Computed values

the reaction SiHI2* → SiI2* + H* on Si-terminated MnP-type RhSi(011) (axes b < a < c) by harmonic transition-state theory on optB88-vdW//rev-vdW-DF2 (remark: the same calculation in rev-vdW-DF2 missed its lab check on barriers) → log10(k$_f$/s⁻¹) at 200 °C 9.9, log10(k$_f$/s⁻¹) at 300 °C 10.5, log10(k$_f$/s⁻¹) at 400 °C 11.0, log10 of the reverse rate constant in s⁻¹ at 300 °C, per site at unit coverages 8.3
CH$_3$CCCCH adsorbed on the Mo(110) surface by RPBE//rev-vdW-DF2 (remark: the same calculation in rev-vdW-DF2 missed its lab check on binding energies) → ΔG$_{ads}$ (harmonic approximation, 200 °C, 10 Pa) -2.78 eV, ΔG$_{ads}$ (harmonic approximation, 300 °C, 10 Pa) -2.48 eV, ΔG$_{ads}$ (harmonic approximation, 400 °C, 10 Pa) -2.18 eV
Si$_2$N$_2$O with an amorphous structure, reaction Si-N + HF → Si-F + H-N of one molecule with one Si-N bond, one representative scissile bond of 1.75 Å making angles of 87° and 134° at N, first shells: 1 O and 3 N around the attacked Si, 3 Si around the leaving N by r²SCAN+rVV10 (remark: a learned potential made the glass) → calculated zone-center band gap of the bare supercell before adding the molecule 4.11 eV, calculated E$_g$(Γ) of the cell in the reactant complex 4.12 eV, calculated E$_g$(Γ) of the product cell 4.22 eV
Cl-substituted hydroxylated α-Al$_2$O$_3$(0001), initially 15.3 bridging OH per nm², with 15.3 per nm² of them replaced by Cl, removal of one surface atom as AlCl3(g), 1.37 nm² slab cell by rev-vdW-DF2//r²SCAN+rVV10 (remark: not checked against measurements; a rebuilt layer, which a real surface needn't reach; an upper bound) → ΔE$_{removal}$ at the most favorable site found, with any ligands drawn from the surface 0.93 eV
gaseous CH3SiHOSiH(CH3)2 by ωB97M-V//ωB97X-D3(BJ) (remark: not checked against measurements) → AIE (cation rearranges) 6.04 eV
the third intermediate in the aqueous cleavage of the Si-N bond of Si(NHSiH3)(OSiH3)(OH)-NHSiH3 (a cluster model of silicon oxynitride) by HF2⁻, 3 further explicit waters, etchant at 1 mol/L, associative path; at this point: adduct by ωB97M-V/SMD//B3LYP-D4 → Wiberg bond index (WBI) for the Si-N bond to the departing group 0.41, partial charge on the central Si from IAO population analysis 1.83 e, partial charge on the leaving nitrogen from intrinsic atomic orbital analysis -0.95 e, new-bond Si–F Wiberg index 0.47
La:HfO$_2$ (polar Pca2_1, 12.5% cation substitution, dopants clustered on adjacent sites, compensating vacancies on 3.12% of O sites), σ = 0, Hf$_{28}$La$_4$O$_{62}$ supercell by r²SCAN+rVV10 (remark: the polar phase is strongly distorted) → mean Bader net atomic charge on lanthanum 2.15 e, mean Bader net atomic charge on hafnium 2.72 e, mean Bader net atomic charge on oxygen -1.37 e
SiHI$_3$* on mixed Ru/Si-terminated RuSi(110) (CsCl structure) by r²SCAN+rVV10//rev-vdW-DF2 (remark: the same calculation in rev-vdW-DF2 missed its lab check on binding energies) → ΔG$_{ads}$ (harmonic approximation, 200 °C, 10 Pa) 0.11 eV, ΔG$_{ads}$ (harmonic approximation, 300 °C, 10 Pa) 0.39 eV, ΔG$_{ads}$ (harmonic approximation, 400 °C, 10 Pa) 0.65 eV
O-covered Ir(111) (0.25 ML, fcc sites, 2×2), C atom (in C6H15O3Si; bonded to 2 H, O and C; C-O 1.45 Å, C-C 1.51 Å) of reacted Si(OEt)4 (split into C6H15O3Si (on Ir and O) and C2H5O (on Ir)), adsorbed at a surface density of 0.98 × 10¹⁴ per cm² by r²SCAN ΔSCF on r²SCAN+rVV10 geometries (remark: not checked against measurements; other products may be lower) → core-level C 1s binding-energy shift (relative to C bonded to 2 H, O and C in gaseous Si(OEt)4, after adding the adsorbate-free surface's work function) -0.49 eV, initial-state part of the C 1s shift (relative to C bonded to 2 H, O and C in gaseous Si(OEt)4, after adding the adsorbate-free surface's work function) 1.78 eV, final-state (screening) part of the C 1s shift (relative to C bonded to 2 H, O and C in gaseous Si(OEt)4, after adding the adsorbate-free surface's work function) -2.27 eV
NiAl (nickel monoaluminide) in Pm$\bar{3}$m, No. 221, point defect $\mathrm{Ga_{Al}}$ by r2SCAN meta-GGA (remark: not checked against measurements) → Ga impurity formation energy, referenced to bulk Ga and bulk Al 0.61 eV
fully strained (unrelaxed in-plane) epitaxial Mo layer on Pd(110), θ = 3 ML by r²SCAN+rVV10 (remark: the slab's magnetism may be an artefact) → work function 4.22 eV, d$_{min}$(first layer–Pd_sub) 2.71 angstrom, first-layer Bader charge per atom 0.54 e, unsigned Hirshfeld spin moment per atom in the outermost layer 0.01 Bohr magnetons, d-band center (ε$_d$) of the topmost layer relative to E$_F$ -0.12 eV
selenium–tellurium neutral-atom pair in isolation, energetically lowest electronic state obtained by scalar-relativistic r²SCAN → energy of the HOMO with the atoms 0.3 Å apart -3.60 eV, energy of the HOMO with the atoms 0.35 Å apart -1.70 eV, energy of the HOMO with the atoms 0.4 Å apart -1.06 eV, energy of the HOMO with the atoms 0.45 Å apart -3.65 eV, energy of the HOMO with the atoms 0.5 Å apart -3.35 eV, energy of the HOMO with the atoms 0.6 Å apart -3.34 eV